crystal & system & functional & remark & activation energy for motion of an equal area of pristine domain wall [eV] \\
\hline
substitutional Mn on the Al site at the 180° domain wall lying in the (11$\bar{2}$0) plane of wurtzite AlN & armchair IDB, q = -1, 1 defect per 107 Å² of wall, rigid planar wall motion & HSE06 on r²SCAN+rVV10 geometries & not checked against measurements & 2.017 \\
Sc(Zr) substitutional point defect at the 180° domain wall with (010) wall plane in FE orthorhombic Pca2_1 ZrO$_{2}$ & Pbca-type wall (tetragonal X$_{2}$⁻ mode changes sign, polar layers in register), net charge -1, defect at fractional position (0, 0, 0) of the nonpolar parent, wall area 54 Å² per defect, wall migration by the shift-across path (O crosses the cation plane) & LDA on r²SCAN+rVV10 geometries & not checked against measurements & 0.690 \\